First-principles data

the intermediate in the aqueous cleavage of the Si-C bond of Si(OH)F2-CH2SiH3 (a cluster model of SiC or SiCO) by OH⁻, 3 further explicit waters, etchant at 1 mol/L, associative path; at this point: adduct
functional: ωB97M-V/SMD//B3LYP-D4
WBI of the Si–C bond to the leaving group: 0.73
intrinsic atomic orbital partial charge on the central silicon atom: 1.86 e
IAO partial charge of the leaving carbon atom: -1.12 e

gas-phase reaction SbH2(nPr) → SbH + C3H8
functional: ωB97M-V//PBE0-D3(BJ)
remark: not checked against measurements
reaction enthalpy at 298 K: 63.2 kJ mol⁻¹
Gibbs free energy change of the reaction at 298 K and 1 bar: 23 kJ mol⁻¹
Gibbs free energy change of the reaction at 500 K and 1 bar: -5 kJ mol⁻¹
Gibbs free energy change of the reaction at 700 K and 1 bar: -33 kJ mol⁻¹

amorphous InGaZnO_x (In/Ga/Zn molar ratio 4/1/1), O atom (bonded to 3 In and 1 Zn; 3.55 Å from the defect) at interstitial H (charge -1; as a hydroxyl; nearest metals In at 2.4 Å, Zn at 2.5 Å, In at 2.5 Å, In at 2.8 Å and In at 2.9 Å)
functional: r2SCAN
remark: such values missed their lab check; a learned potential made the glass; metals trap two of the electrons, and in HSE06 such forms are almost never as stable as charge +1; includes a lasting rearrangement of the glass
oxygen-17 quadrupolar coupling C_Q: 2.53 MHz
asymmetry parameter η of the electric field gradient tensor: 0.42

the gas-phase dissociative electron attachment e⁻ + SiMe(CF3) → Si(CF3)⁻ + CH3
functional: ωB97M-V//ωB97X-D3(BJ)
remark: not checked against measurements
thermodynamic energy threshold E_thr at 0 K: 1.60 eV

β-Si3N4(0001) (NH2: 6.0 nm⁻², NH: 6.0 nm⁻²), etch step (*N)2(*NH)SiBr + HF(g) → (*N)2(*NH)SiF + HBr(g) (HF replacing Br), cell area 1.50 nm²
functional: rev-vdW-DF2//r2SCAN+rVV10
remark: r2SCAN+rVV10 missed its lab check on barriers
activation energy Ea with respect to the adsorbed reactant state: 1.41 eV
transition-state energy relative to the separated reactants: 0.72 eV
backward barrier from the surface-bound products: 1.56 eV

cubic BAs in F-43m, P on As's site, neutral
functional: PBEsol
diagonal element of the isotropic on-site force-constant matrix of P: 20.2 eV/Å²

magnesium oxide (MgO), magnesium divacancy, charge -2, spin 1, about D2h symmetry, nucleus: O with 6 Mg at 2.09 to 2.16 Å, 2.68 Å from the atom with the most spin, mean of 2 alike
functional: HSE06
oxygen-17 hyperfine interaction tensor eigenvalue closest to zero: -0.50 MHz
intermediate-magnitude principal value of the ¹⁷O hyperfine tensor: -0.51 MHz
largest-magnitude principal value of the ¹⁷O hyperfine tensor: -26.9 MHz
core contribution to the ¹⁷O Fermi contact term: 7.35 MHz

Ta(CH3)3Cl2_ad on N-term. ε-TaN(10-11)
functional: rev-vdW-DF2
remark: this method missed its lab check; some starts fell apart, so it may be short-lived
adsorption energy (negative values indicate binding): -3.46 eV
E_f (vs. Ta(s), CH4(g), HCl(g), H2(g)): -2.58 eV

gas-phase reaction MoCl5(NH2Me) → MoCl5 + MeNH2
functional: a collision-limit estimate on CCSD(T)//PBE0-D3(BJ)
remark: not checked against measurements
log₁₀ of the upper-bound high-pressure-limit rate coefficient in s⁻¹ at 200 °C: 4.8
log₁₀ of the upper-bound high-pressure-limit rate coefficient in s⁻¹ at 300 °C: 7.2
log₁₀ of the upper-bound high-pressure-limit rate coefficient in s⁻¹ at 400 °C: 8.8

niobium (Nb) in Im-3m, no. 229, N–vacancy complex, N coordinated by 6 Nb
functional: PBEsol on rescaled r2SCAN geometries
remark: not checked against measurements
interstitial N–vacancy binding energy without zero-point correction (positive = attractive): 0.30 eV
trapping energy of interstitial nitrogen at the vacancy (positive if trapping is favourable, including r2SCAN zero-point energy): 0.30 eV

cyclo[CH(CH3)CH2CH2CH2CH2]_ads → cyclo[C(CH3)CH2CH2CH2CH2]_ads + H_ads at the ruthenium (0001) surface
functional: rev-vdW-DF2
r(C···H) of the scissile bond in the transition structure: 1.56 angstrom
abs(ν_imag) at the TS, rigid slab: 898 cm^-1
Bader charge on the adsorbate in the transition state (net): -0.13 e
ZPVE correction to the forward barrier height: -0.17 eV

dissociative electron attachment to gas-phase MoH2F yielding MoHF⁻ + H
functional: r2SCAN-D4//ωB97X-D3(BJ)
remark: not checked against measurements
thermodynamic energy threshold E_thr at 0 K: 1.34 eV

a free-standing (110) film of 5 cation layers cut from polar orthorhombic (Pmn21) HfO2, indexed on a 3.4 × 5.1 × 3.8 Å cell, at +3% biaxial strain, bare
functional: r2SCAN+rVV10
remark: not checked against measurements
σ11 for bulk material strained to match the film (axis 1 along the 7.45 Å in-plane cell edge, tension positive): 10.89 GPa
σyy of the identically strained bulk (in-plane y ⊥ 7.45 Å lattice vector, tensile > 0): 10.06 GPa
bulk shear stress magnitude τ at the same strain (in-plane, along the 7.45 Å cell edge): 0.82 GPa
σ_surf along the 7.45 Å cell vector (tension-positive convention): 2.23 N/m
diagonal component of the surface stress tensor perpendicular to the 7.45 Å lattice vector (tension taken as positive): 1.47 N/m
unsigned shear surface stress along the cell's 7.45 Å side: 0.78 N/m

oxygen vacancy in amorphous indium–zinc oxide (In:Zn atomic ratio 1:3), 153-atom cell, configuration 1
functional: HSE06 (relaxed in HSE06) + transition-state theory with r2SCAN prefactors
remark: a learned potential made the glass; not checked against measurements
log D (base 10, D in cm²/s) for the +2 charge state at 100 °C: -13.2
log D (base 10, D in cm²/s) for the +2 charge state at 200 °C: -10.7
log D (base 10, D in cm²/s) for the +2 charge state at 300 °C: -9.2
log D (base 10, D in cm²/s) for the +2 charge state at 400 °C: -8.2

B-tantalum pentoxide, nitrogen at the oxygen position, 8f Wyckoff site, 2 Ta neighbours, mean distance 1.92 Å
functional: r2SCAN with HSE06 band edges
remark: this method missed its lab check on levels
ZPL energy for electron capture by the 0 charge state: 2.80 eV
reorganisation energy λ for electron capture by a centre of charge 0: 1.06 eV
average phonon energy for electron capture in charge state 0: 60 meV
lower-bound Huang-Rhys factor for capture of an electron by the defect with charge 0: 17.8
classical barrier for nonradiative electron capture in the 0 charge state: 0.71 eV
luminescence band width at 300 K for capture of an electron by the defect with charge 0: 0.66 eV

Si(111) surface with each topmost Si atom bonded to one Cl atom, etch step (*Si)3SiCl + MeOH(g) → (*Si)3Si(OCH3) + HCl(g) (MeOH replacing Cl), cell area 1.15 nm²
functional: transition-state theory on rev-vdW-DF2//r2SCAN+rVV10
remark: r2SCAN+rVV10 missed its lab check on barriers
base-10 logarithm of the reaction rate in s⁻¹ per unoccupied site, starting from the gaseous reactant at 1 Torr and 25 °C: -23.5
base-10 logarithm of the reaction rate in s⁻¹ per unoccupied site, starting from the gaseous reactant at 1 Torr and 250 °C: -13.2
base-10 logarithm of the reaction rate in s⁻¹ per unoccupied site, starting from the gaseous reactant at 1 Torr and 600 °C: -7.5
log10(k/s⁻¹) for barrier crossing from the adsorbed state at 25 °C: -15.7
log10(k/s⁻¹) for barrier crossing from the adsorbed state at 250 °C: -4.4

low-density a-InGaZnO4 model with ρ = 5.24 g·cm⁻³, O atom (bonded to 2 In and 2 Zn; 3.57 Å from the defect) at an O vacancy (charge 0; the missing O was bonded to 1 In, 1 Ga and 1 Zn; nearest metals Zn at 1.7 Å, In at 1.7 Å, Ga at 2.8 Å, In at 3.1 Å and Ga at 3.3 Å)
functional: r2SCAN
remark: such values missed their lab check; a learned potential made the glass
oxygen-17 quadrupolar coupling C_Q: 3.47 MHz
asymmetry parameter η of the electric field gradient tensor: 0.84

α-cristobalite SiO2(101) with 4.9 F per nm², after replacing 1.2 O per nm² by 2 F each, removal of one surface atom as SiF4(g), 1.63 nm² cell
functional: r2SCAN+rVV10
remark: not checked against measurements; an upper bound
energy required for removal at the least strongly held site found, any ligands being taken from the surface: 2.33 eV

Ba-doped polar orthorhombic HfO2 (Pca2₁) with Ba on 3.12% of cation sites and charge-compensating vacancies on 1.56% of O sites, biaxially strained (-2%) (001) film, single Hf31BaO63 SQS, coherent polarization reversal through the tetragonal structure
functional: r2SCAN
remark: the same calculation in r2SCAN+rVV10 missed its lab check; the tetragonal structure is distorted; real films switch at far lower fields
intrinsic switching field from the maximum slope of the energy path, forward: 23.7 MV/cm
Ec (intrinsic, max. path slope, backward): 11.0 MV/cm

the reaction SiBr2Cl2* → SiBr2Cl* + Cl* on Si-terminated tetragonal WSi2(112)
functional: optB88-vdW//rev-vdW-DF2
remark: the same calculation in rev-vdW-DF2 missed its lab check; a lower path, on which other bonds change too, may exist
energy barrier for the surface reaction from the adsorbed initial state: 0.66 eV
apparent activation barrier, referenced to the gas-phase reactant: 0.06 eV

gallium arsenide (GaAs), chlorine at the arsenic position, charge +1, spin 1/2, about C3v symmetry, nucleus: Cl with 3 Ga at 2.58 to 2.60 Å, part of the defect, 3.04 Å from the atom with the most spin
functional: HSE06
remark: this charge is never the stable one; the isotropic part lacks core polarization; in a test radical the isotropic part was over 25% off the all-electron value
³⁵Cl principal hyperfine coupling constant of smallest magnitude: 125 MHz
³⁵Cl principal hyperfine coupling constant of intermediate magnitude: 125 MHz
chlorine-35 hyperfine interaction principal value of greatest magnitude: 145 MHz

reaction Si(CH3)(N(C(CH3)(NCH3))(CH3))* → Me-amd* + SiCH3* on Ir(111), Me-amd: N,N'-dimethylacetamidinate
functional: RPBE//rev-vdW-DF2
energy barrier for the surface reaction from the adsorbed initial state: 0.19 eV

free pair of neutral cobalt and platinum atoms, pair energy minus the sum of the isolated-atom energies, lowest state found
functional: scalar-relativistic PBE0
remark: not checked against measurements
interaction energy ΔE_int at 0.35 Å: 7501.7 eV
interaction energy ΔE_int at 0.4 Å: 5074.5 eV
interaction energy ΔE_int at 0.45 Å: 3556.3 eV
interaction energy ΔE_int at 0.5 Å: 2559.2 eV
interaction energy ΔE_int at 0.6 Å: 1368.1 eV
interaction energy ΔE_int at 0.7 Å: 742.3 eV

cation-codoped polar orthorhombic ZrO2 containing Lu (6.25% of cation sites) and Ta (6.25% of cation sites), fully relaxed, single Zr28Lu2Ta2O64 SQS
functional: r2SCAN+rVV10
average Z*_Born(Lu): 3.94 e
average Z*_Born(Zr): 5.38 e
average Z*_Born(Ta): 6.29 e
average Z*_Born(O): -2.67 e

cubic diamond (carbon), substitutional hydrogen impurity, net charge -1, 2 unpaired e⁻, H relaxes away from the ideal site, no scattering by free electrons or holes
functional: HSE06 (partly with r2SCAN force constants) + T-matrix and Boltzmann transport
remark: the same calculation in r2SCAN missed its lab check on dopants that give free carriers; leaves out scattering by the defect's spin or reorientation; from a small supercell, whose images affect the defect strongly
defect concentration nd that lowers κL by 10% at 300 K: 2.6e+18 cm⁻³
defect concentration nd that lowers κL by 50% at 300 K: 3.7e+19 cm⁻³

bromellite (beryllium oxide), antimony at the beryllium position, each chemical potential set to the energy per atom of the pure element
functional: HSE06
remark: not converged with the cell's size; an unsure finite-size correction; not checked against measurements
defect formation energy at the valence band maximum (q = -5): 51.62 eV

the reaction CHCCHCHCC* + O* → CCCHCHCC* + OH* on Mo(111)
functional: harmonic transition-state theory on rev-vdW-DF2
remark: this method missed its lab check on barriers
base-10 logarithm of the per-site forward rate constant in s⁻¹ at 200 °C and unit coverages: 0.3
base-10 logarithm of the per-site forward rate constant in s⁻¹ at 300 °C and unit coverages: 2.5
base-10 logarithm of the per-site forward rate constant in s⁻¹ at 400 °C and unit coverages: 4.1
log10 of the reverse rate coefficient in s⁻¹ per surface site at 300 °C, for unit coverages of the reacting species: 5.6

amorphous InGaZnO_x (In/Ga/Zn molar ratio 5/1/6), O atom (neighbours Zn at 1.98 Å (which has 4 O), In at 2.07 Å (4 O), Zn at 2.09 Å (4 O), Zn at 2.13 Å (4 O); 2.54 Å from the defect) at an O vacancy (charge +2; the missing O was bonded to 2 In and 2 Zn; nearest metals In at 2.5 Å, Zn at 2.6 Å, Zn at 2.6 Å, Zn at 2.6 Å and In at 2.7 Å), broadened by 1 eV, energy scale aligned to the experimental peak of ZnO
functional: LAK with a full core hole on r2SCAN geometries
remark: such values missed their lab check; a learned potential made the glass
E_peak (O K-edge XAS, peak 5 of 5): 544.8 eV

amorphous Ga-Zn mixed oxide with a molar Ga-to-Zn ratio of 1:2, Ga atom (bonded to 4 O; 3.90 Å from the defect) at interstitial H (charge -1; as H on metal; nearest metals Zn at 1.6 Å, Zn at 1.8 Å, Zn at 2.8 Å, Zn at 3.2 Å and Ga at 3.3 Å)
functional: LAK on r2SCAN geometries
remark: such values missed their lab check; a learned potential made the glass; usually not the lowest form at this charge; includes a lasting rearrangement of the glass; the sign means little, as η is near 1
gallium-71 quadrupolar coupling C_Q: 15.2 MHz

gallium nitride (GaN) in P6_3mc, no. 186, wurtzite, (10-10)[0001] shear, all other stress components relaxed
functional: r2SCAN
remark: past the first instability in r2SCAN
interatomic distance of the most elongated Ga-N neighbor pair at 35% applied shear strain: 2.169 angstrom
interatomic distance of the most elongated Ga-N neighbor pair at 36.8% applied shear strain: 2.171 angstrom

In3AlAs4 (indium aluminum arsenide) in P-43m, no. 215, titanium at the aluminum position, ordered alloy
functional: r2SCAN+rVV10
unpaired-electron count n_unp at a net charge of +1: 0.0
unpaired-electron count n_unp at a net charge of 0: 1
Ti local moment for q = 0 (PAW sphere): 0.87 Bohr magnetons

H transfer from adsorbed SiHOC(CH3)(CHC(CH3)(O)) to the Si-terminated PtSi(011) surface (lattice constants b < a < c) to give SiOC(CH3)(CHC(CH3)(O))* and H*
functional: harmonic transition-state theory on RPBE//rev-vdW-DF2
base-10 logarithm of the forward reaction rate constant in s⁻¹ at 200 °C: 8.9
base-10 logarithm of the forward reaction rate constant in s⁻¹ at 300 °C: 9.7
base-10 logarithm of the forward reaction rate constant in s⁻¹ at 400 °C: 10.3
log10 of the reverse rate coefficient in s⁻¹ per surface site at 300 °C, for unit coverages of the reacting species: 6.9